First-principles data

Q: What does hybrid DFT (HSE06) give for Hg2Mg2S3Se in R3m (lattice fixed to that of Mg2Cd2S3Se)?
A: The theoretical band gap is 1.1 eV.

Q: What does DFT (r2SCAN) give for half-Heusler GeInLi?
A: The theoretical band gap is 0.0 eV.

Task: estimate the MN12-L result for rhombohedral perovskite AlBiO3 (applied [1-100]–[11-20] shear of +4.5%).
Answer: theoretical band gap 3.3 eV

Q: What does r2SCAN+D3(BJ) give for HfSn2Te6 in P-3m1 (+1% equibiaxial strain in (0001))?
A: The theoretical band gap is 0.0 eV.

Task: estimate the HSE06+D3(BJ) result for Pt2ZrS3Se3 in P3m1 (at 2 GPa).
Answer: theoretical band gap 0.0 eV

Task: estimate the hybrid DFT (HSE06) result for CNNbTi in P-3m1.
Answer: theoretical band gap 0.0 eV

Q: What does hybrid DFT (HSE06) give for BaRh2O6 in P-31m (on the lattice of CaRh2O6)?
A: The theoretical band gap is 0.0 eV.

Q: What does OFR2 give for As4Ga2SiZn in I-42m (+1% equibiaxial strain in (100))?
A: The theoretical band gap is 0.9 eV.

Q: What does HSEsol+SOC give for NaScCuAgCl6 in R3?
A: The theoretical band gap is 3.7 eV.

Task: estimate the hybrid DFT (HSE06) result for HgMgSb4Si2 in I-4.
Answer: theoretical band gap 0.8 eV

Q: What does hybrid DFT (HSE06) give for ZnTiO3 in Pnma?
A: The theoretical band gap is 3.8 eV.
Experimentally, ZnTiO3 (R-3) has a band gap of 3.06 eV.

Q: What does HSEsol give for Al3As2InSb2 in R3m?
A: The theoretical band gap is 0.9 eV.